Calculated properties

yttrium aluminum nitride (YAl$_{2}$N$_{3}$) [C2/c] was studied in DFT (PBEsol), where its V/N equals 10.6 Å³/atom. lithium niobium selenide (Li$_{2}$NbSe$_{2}$) [P$\bar{4}$m2] (+1.6% isotropic strain within the (001) plane) was studied in MACE-MPA-0 (machine-learned potential) (remark: doubtful: it relaxed to a cell whose proportions differ from the given one's by over 8%), where its V/N equals 20.9 Å³/atom.